Simulation summary

crystal  system  method  remark  average Bader atomic charge before the modification, for lifted surface Cu bonded to 2 of the added O [e]  average Bader charge after modification on lifted surface Cu bonded to 2 added O [e]  average length of the intact Cu–Cu back bonds before surface modification, for a lifted surface Cu that binds 2 added O [Å]  mean length after the modification step of the back bonds to copper that remain intact, at a lifted surface copper atom bonded to 2 of the added oxygen atoms [Å]
O adsorbed on clean Cu(100), coverage 23.7 nm⁻²  cell area 1.01 nm²  r2SCAN+rVV10  a rebuilt layer, which a real surface needn't reach; its electronic state is in doubt; r2SCAN+rVV10's magnetism here may be an artefact  -0.01  0.66  2.509  2.679